{"formula": "Al₈SbAs₇", "sg": "F4̄3m", "case": "B interstitial, an ordered alloy", "xc": "r²SCAN", "remark": "this charge state isn't settled", "nearest-neighbor B-Al distance (charge state +3) [Å]": 2.15}